| Formula | Symmetry | System | Functional | Cell volume per atom [Å³ per atom] |
|---|---|---|---|---|
| InPdTiMg | F-43m | - | rSCAN | 18 |
| Al4GeO8 | C2/m | -1% uniaxial strain along [100] | MACE-MPA-0 (machine-learned potential) | 10 |